Calculated properties

formula, space group, method, remark, result
Ta2Mo9, C2/m, r2SCAN meta-GGA, -, Ta-site Vzz 3.45 ×10²¹ V/m²; ηQ(Ta) 0.42; Ta quadrupolar coupling constant CQ (absolute value) 265 MHz; highest Ta NQR frequency 55.7 MHz
LaRhSi, P2_13, r2SCAN meta-GGA, -, unscreened Drude plasma energy 2.23 eV; energy of the lowest-lying plasmon 13.73 eV; −ε1/ε2 at 633 nm 0.11; total solar absorptance of an opaque surface 45 %; VLT (10 nm film) 26 %; average interband contribution to Im(ε) in the 800–2500 nm range 34
Ba4Fe2S4I5, I4/m, r2SCAN meta-GGA, -, site-averaged Fe spin moment (incl. induced contributions) 4.06 Bohr magnetons
CoPt2Zn, P4/mmm, r2SCAN meta-GGA, -, mean net atomic charge of Co from Bader analysis 0.64 e; mean net atomic charge of Pt from Bader analysis -0.63 e; mean net atomic charge of Zn from Bader analysis 0.63 e
Ba3MnSn2O9, P-3m1, r2SCAN+U, -, Curie-Weiss temperature θCW -13 K
ordered Sc3.5Ga1.5N, Cmmm, r2SCAN meta-GGA, -, interband imaginary permittivity ε″ at 3 eV 15; interband imaginary permittivity ε″ at 5 eV 9.9
EuZrI6, C2/c, r2SCAN+rVV10, -, heat of formation -1.36 eV per atom
ScNiRhCu, Pmmm, r2SCAN meta-GGA, -, elastic constant C11 226 GPa; elastic constant C12 141 GPa; elastic constant C13 129 GPa; elastic constant C22 228 GPa; elastic constant C23 126 GPa; elastic constant C33 222 GPa
Mn2Co2GeSi, Pmc21, r2SCAN meta-GGA, -, Ge-site Vzz 6.48 ×10²¹ V/m²; ηQ(Ge) 0.37; Ge quadrupolar coupling constant CQ (absolute value) 30.7 MHz; highest Ge NQR frequency 5.06 MHz; Si-site Vzz 2.45 ×10²¹ V/m²; ηQ(Si) 0.03
CaLaAgSe3, P2_1/m, r2SCAN+rVV10 shifted to the HSE06 gap, -, calculated offset of the absorption onset above the band gap 0.79 eV; direct-transition absorption onset at α = 10 × 10⁴ cm⁻¹ 3.21 eV; direct absorption coefficient at 589 nm 0.58 per μm; theoretical maximum power conversion efficiency of a 0.5 μm thick solar cell from direct absorption 11.9 %
MgCdS2, I41/amd, r2SCAN meta-GGA, -, energy above the convex hull 61 meV atom⁻¹; energy of cohesion 3.35 eV per atom; density ρ 4.37 g/cm^3
ZrNbRu2, P4/mmm, r2SCAN meta-GGA, -, unscreened Drude plasma energy 4.93 eV; lowest bare plasma energy over all polarisations 4.69 eV; energy of the lowest-lying plasmon 11.42 eV; total solar absorptance of an opaque surface 42 %; VLT (10 nm film) 16 %; spectral width of the indefinite-permittivity range 0.00 eV
TlHI2, P2_1/c, r2SCAN+rVV10, -, volume 34.2 A^3/atom
Li4Sn3O8, R-3m, HSE06 hybrid DFT, -, calculated energy gap 4.43 eV
C20H20S2, P-1, r2SCAN+rVV10, -, dNN(C–H) 1.08 Å; closest C–C contact distance 1.38 Å; dNN(C–S) 1.73 Å
Li2PbRh2O6, C2/m, r2SCAN meta-GGA, -, hole effective mass at 2° from the a axis 1.5 m_0; hole effective mass along the b axis 2.9 m_0; hole effective mass at 2° from the normal to the ab plane 9.5 m_0
CsPbYBr6, P312, r2SCAN+rVV10, -, calculated SOC-corrected minimum direct gap 3.41 eV
HP-potassium triborate, C2/c, r2SCAN meta-GGA, -, dNN(B–O) 1.37 Å; dNN(K–O) 2.64 Å
LaY2Te3, Immm, r2SCAN+rVV10, -, La 5d PDOS per atom integrated over occupied states 2.3; La 4f PDOS per atom integrated over occupied states 0.2; centroid of the occupied La 4f PDOS (EF = 0) -2.00 eV; Y 4d PDOS per atom integrated over occupied states 2.2; Te 5s PDOS per atom integrated over occupied states 1.6; centroid of the occupied Te 5s PDOS (EF = 0) -12.69 eV
LaCu2Au, Cmcm, r2SCAN meta-GGA, -, Cu quadrupolar coupling constant CQ (absolute value) 11.1 MHz; highest Cu NQR frequency 5.60 MHz
vanadium tetrafluoride (VF4), C2/m, r2SCAN+U+rVV10, -, effective mass of electrons at an angle of 11° to the normal of the ab plane 16 m_0; me* along b 23 m_0
La2ZnZrO6, R-3, r2SCAN meta-GGA, -, La-site Vzz 17.4 ×10²¹ V/m²; ηQ(La) 0.00; La quadrupolar coupling constant CQ (absolute value) 86.6 MHz; highest La NQR frequency 18.6 MHz; Zn-site Vzz 1.34 ×10²¹ V/m²; ηQ(Zn) 0.00
KCu2Mg2V3O12, C2/c, HSE06 hybrid DFT, -, calculated Eg^dir 3.47 eV
Pt6ZnSn, P4/mmm, r2SCAN meta-GGA, "metallic, and in good metals electrons carry most of the heat", Pugh ratio (K/G) 3.09; speed of longitudinal sound waves 4.24 km s⁻¹; transverse sound velocity 2.02 km s⁻¹; vm 2.27 km s⁻¹; θ_Debye 271 K; minimum lattice contribution to the thermal conductivity 0.74 W/(m K)